Simulation summary

| compound | space group | system | functional | remark | result |
|---|---|---|---|---|---|
| Si<sub>0.5</sub>Ge<sub>0.5</sub>(100)-(2×1), with one F on each dimer atom | - | etch step (*Si)GeF3 + F(g) → *Si• + GeF4(g) (F• breaking the last Ge-Si back bond, from the Ge side; once the site has reacted with 2 F2), at a site where one Ge atom starts bonded to F at 1.70, F at 1.75, F at 1.75, F at 2.28, Si at 2.37 Å, 1.22 nm² cell | rev-vdW-DF2//r²SCAN+rVV10 | not checked against measurements; one random arrangement of the alloy | reaction energy ΔE = E(separated products) − E(separated reactants) -2.95 eV |
| V_Ge near the SiO<sub>2</sub>/Si<sub>0.5</sub>Ge<sub>0.5</sub>(001) interface with Si<sub>0.5</sub>Ge<sub>0.5</sub> coherently strained to Si | - | 3.3 Å into the Si<sub>0.5</sub>Ge<sub>0.5</sub> from interface 2, site bonded to 2 Ge + 2 Si, E<sub>F</sub> at the Si<sub>0.5</sub>Ge<sub>0.5</sub> VBM, vs. Ge | r2SCAN | one site in one model; a nearby site is lower; a lower state of another sort isn't counted; not converged with the cell's size; not checked against measurements | formation energy of the defect with charge q = -1 3.33 eV |
| monoclinic ZrO2 | P21/c | Ga on Zr's site next to interstitial F, charge 0, on the O site with 3 Zr at 2.05 to 2.16 Å | r2SCAN | - | mean Bader charge on 2 O atoms at 2.9 Å from the defect centre -1.31 e; Bader charge of one O atom 3.1 Å from the defect center -0.75 e; q<sub>Bader</sub>(O) for one atom 3.2 Å from the defect center (lower of 2 distinct values at this distance) -1.35 e; Bader charge on a single O atom at 3.2 Å from the defect centre, the higher of 2 distinct values there -1.29 e; Bader charge of one O atom 3.5 Å from the defect center -1.36 e; Bader charge of one O atom 3.8 Å from the defect center -1.34 e |
| 4H-carborundum | - | Ga<sub>Si</sub>-Be<sub>Si</sub> complex, 4H phase, q = -1, Si lattice site with 4 Si–C distances of 1.89–1.90 Å | r2SCAN | such values missed their lab check; the ground state's spin is unsure | C 1s XPS binding energy shift from the pristine host (initial-state approximation, one atom 3.3 Å away from the defect center) -0.27 eV; average change in silicon 2p binding energy from its perfect-crystal value for 2 atoms 3.4 Å from the defect center (initial-state approximation) -0.57 eV; C 1s XPS binding energy shift from the pristine host (initial-state approximation, one atom 3.4 Å away from the defect center) 0.39 eV; initial-state Si 2p ΔBE referenced to the defect-free host (1 atom, distance to defect center 4.0 Å, algebraic minimum over 2 nonequivalent sites at that distance) -0.54 eV; Si 2p BE(defective) − BE(pristine), initial state only, single atom, higher-valued of 2 kinds of site at 4.0 Å from the defect centre -0.42 eV |